Calculated properties

Within r2SCAN+rVV10, Y,Ce-codoped polar orthorhombic (Pca2_1) HfO₂ with Y on 12.5% and Ce on 6.25% of the cation sites and compensating vacancies on 3.12% of the O sites (stress-free, one quasi-random Hf26Y4Ce2O62 cell) (remark: not checked against measurements; the polar phase is strongly distorted) is found to have a bulk modulus K (VRH) of 216 GPa and an arithmetic mean of the Voigt and Reuss shear moduli of 89 GPa.
monoclinic (P21/c) ZrO2 with Ga on 3.12% of the cation sites, Sc on 3.12% of the cation sites and compensating vacancies on 1.56% of the O sites (stress-free, one quasi-random Zr30GaScO63 cell) was studied in r2SCAN+rVV10 (remark: not checked against measurements), where its bulk modulus K (VRH) equals 179 GPa and its arithmetic mean of the Voigt and Reuss shear moduli equals 91 GPa.
HfO₂:Be (Pca2₁, 6.25% cation-site substitution, 3.12% of O sites vacant for charge balance) (stress-free, one quasi-random Hf30Be2O62 cell) was studied in DFT-PBEsol (remark: not checked against measurements), where its bulk modulus K (VRH) equals 198 GPa and its arithmetic mean of the Voigt and Reuss shear moduli equals 93 GPa.
Within DFT-r2SCAN, ZrO₂:Mg (Pca2₁, 3.12% cation-site substitution, 1.56% of O sites vacant for charge balance) (stress-free, one quasi-random Zr31MgO63 cell) (remark: not checked against measurements) is found to have a bulk modulus K (VRH) of 197 GPa and an arithmetic mean of the Voigt and Reuss shear moduli of 99 GPa.
Within DFT-PBEsol, Zr-doped o-HfO₂ (Pca2₁) at 25% of the cation sites, with the dopants layered in successive adjacent cation planes perpendicular to a (stress-free, Hf24Zr8O64 cell) (remark: not checked against measurements) is found to have a bulk modulus K (VRH) of 218 GPa and an arithmetic mean of the Voigt and Reuss shear moduli of 112 GPa.
La,Ga-codoped polar orthorhombic (Pca2_1) Hf₀.₅Zr₀.₅O₂ with La on 3.12% and Ga on 3.12% of the cation sites and compensating vacancies on 1.56% of the O sites (stress-free, one quasi-random Hf15Zr15LaGaO63 cell) was studied in DFT (LDA) (remark: not checked against measurements), where its bulk modulus K (VRH) equals 203 GPa and its arithmetic mean of the Voigt and Reuss shear moduli equals 105 GPa.
Within DFT-r2SCAN, polar o-ZrO₂ co-doped with cation-site La (3.12%) and anion-site Cl (1.56%) (stress-free, one quasi-random Zr31LaO63Cl cell) (remark: not checked against measurements) is found to have a bulk modulus K (VRH) of 191 GPa and an arithmetic mean of the Voigt and Reuss shear moduli of 99 GPa.
polar o-ZrO₂ co-doped on the cation sublattice with La (6.25%) and Nb (6.25%) (stress-free, one quasi-random Zr28La2Nb2O64 cell) was studied in DFT (LDA) (remark: not checked against measurements), where its bulk modulus K (VRH) equals 214 GPa and its arithmetic mean of the Voigt and Reuss shear moduli equals 101 GPa.
Within r2SCAN+rVV10, Hf₀.₅Zr₀.₅O₂:Sr (Pca2₁, 6.25% cation-site substitution, 3.12% of O sites vacant for charge balance) (stress-free, one quasi-random Hf15Zr15Sr2O62 cell) (remark: not checked against measurements) is found to have a bulk modulus K (VRH) of 198 GPa and an arithmetic mean of the Voigt and Reuss shear moduli of 98 GPa.
polar orthorhombic (Pca21) ZrO₂ with N on 3.12% of the anion sites and compensating vacancies on 1.56% of the O sites (stress-free, Zr32O61N2 cell) was studied in DFT (LDA) (remark: not checked against measurements), where its bulk modulus K (VRH) equals 228 GPa and its arithmetic mean of the Voigt and Reuss shear moduli equals 105 GPa.
Within DFT-PBEsol, polar o-ZrO₂ co-doped on the cation sublattice with In (12.5%) and Nb (12.5%) (stress-free, one quasi-random Zr24In4Nb4O64 cell) (remark: not checked against measurements) is found to have a bulk modulus K (VRH) of 180 GPa and an arithmetic mean of the Voigt and Reuss shear moduli of 94 GPa.
polar orthorhombic (Pca21) HfO2 with N on 3.12% of the anion sites and F on 3.12% of the anion sites (stress-free, Hf32O60N2F2 cell) was studied in DFT-PBEsol (remark: not checked against measurements), where its bulk modulus K (VRH) equals 222 GPa and its arithmetic mean of the Voigt and Reuss shear moduli equals 111 GPa.
HfO₂:La (Pca2₁, 6.25% cation-site substitution, 1.56% of O sites vacant for charge balance) (stress-free, one quasi-random Hf30La2O63 cell) was studied in r2SCAN+rVV10 (remark: not checked against measurements), where its bulk modulus K (VRH) equals 210 GPa and its arithmetic mean of the Voigt and Reuss shear moduli equals 107 GPa.
Within DFT-PBEsol, Pca21-phase Hf₀.₅Zr₀.₅O₂ with lanthanum on 6.25% of its cation sites, 1.56% of its O sites vacant to compensate and a further 1.56% vacant without compensation (stress-free, one quasi-random Hf15Zr15La2O62 cell) (remark: not checked against measurements; the gap is narrow, which makes responses unsure) is found to have a bulk modulus K (VRH) of 196 GPa and an arithmetic mean of the Voigt and Reuss shear moduli of 96 GPa.
Within DFT-PBEsol, polar orthorhombic (Pca21) Hf0.5Zr0.5O2 with Al on 6.25% of the cation sites and compensating vacancies on 1.56% of the O sites (stress-free, one quasi-random Hf15Zr15Al2O63 cell) (remark: not checked against measurements) is found to have a bulk modulus K (VRH) of 192 GPa and an arithmetic mean of the Voigt and Reuss shear moduli of 84 GPa.
Within DFT (LDA), HfO₂:Sr (Pca2₁, 6.25% cation-site substitution, 3.12% of O sites vacant for charge balance) (stress-free, one quasi-random Hf30Sr2O62 cell) (remark: not checked against measurements) is found to have a bulk modulus K (VRH) of 213 GPa and an arithmetic mean of the Voigt and Reuss shear moduli of 103 GPa.